Calculated properties

We ran RPBE//rev-vdW-DF2 on the reaction Ru(C2H5)Cp(CO)2* → Ru(C2H5)(CO)2* + (Cp)* on Ru(0001) precovered with 7.5 H per nm² (lateral cell area: 1.59 nm²) (remark: DFT didn't follow the whole path) and found that its activation barrier relative to the adsorbed reactant is 0.69 eV and its transition-state energy referenced to the vapour-phase reactant is 0.65 eV.